DFT results

compound  symmetry  system  method  remark  result
monoclinic Mo3Al8  C2/m  -  SOGGA11  doubtful: the average over energy may be far from the value at the Fermi level itself, and can even change the other way  average DOS within approximately ±0.4 eV of the Fermi level 0.186 states/eV per atom
orthorhombic Ta4VRe6Si  Amm2  -  PBEsol  -  average DOS within approximately ±0.4 eV of the Fermi level 0.442 states/eV per atom; enthalpy of mixing ΔH_mix from the Cmmm end members V5Re6Si and Ta5Re6Si 25.94 meV/atom
tetragonal Nb2VFe  P4/mmm  -  HSE06  -  average DOS within approximately ±0.4 eV of the Fermi level 0.515 states/eV per atom
hexagonal Mg3Ru2Ga3  P-62m  Ni at the Ru position, 1 out of 6  rev-vdW-DF2  -  average DOS within approximately ±0.4 eV of the Fermi level 0.489 states/eV per atom